{"compound": "TaWMoN3", "space_group": "#156", "method": "DFT-PBE", "density of states within about 0.4 eV of the Fermi energy [states/eV per atom]": 0.471}
{"compound": "Nb5CN4", "space_group": "#87", "system": "neutral oxygen in an interstitial position (O_{i}), calculated in a cell of 30 atoms", "method": "DFT-PBEsol", "density of states within about 0.4 eV of the Fermi energy [states/eV per atom]": 0.381}
{"compound": "Au2CuSn3", "space_group": "#164", "method": "rSCAN", "density of states within about 0.4 eV of the Fermi energy [states/eV per atom]": 0.332}
{"compound": "Li2Ga2AlGe", "space_group": "#1", "method": "DFT-PBEsol", "density of states within about 0.4 eV of the Fermi energy [states/eV per atom]": 0.254}
{"compound": "Al3Zn", "space_group": "Pm-3m", "method": "DFT-PBE", "remark": "doubtful", "density of states within about 0.4 eV of the Fermi energy [states/eV per atom]": 0.381}
{"compound": "δ-MoN", "space_group": "P63mc", "system": "B substituting for N (site 2 of 2), 1 in 16", "method": "DFT-PBEsol", "density of states within about 0.4 eV of the Fermi energy [states/eV per atom]": 0.460}
{"compound": "CoNi3Si4", "space_group": "R3", "system": "Al substituting for Si (next to 1 Co, 6 Ni and 6 Si), 6.25% Al", "method": "DFT (LDA)", "remark": "doubtful: the average over energy may be far from the value at the Fermi level itself, and can even change the other way", "density of states within about 0.4 eV of the Fermi energy [states/eV per atom]": 0.345}
{"compound": "HfZrNbN3", "space_group": "#5", "method": "DFT-PBE", "density of states within about 0.4 eV of the Fermi energy [states/eV per atom]": 0.347}